Calculated properties

rock-salt strontium monotelluride | r2SCAN+rVV10 shifted to the HSE06 gap | direct-transition absorption coefficient α(589 nm) 0.00 per μm | limiting efficiency of a 0.5-micrometre-thick solar cell based on the direct absorption spectrum 1.8 %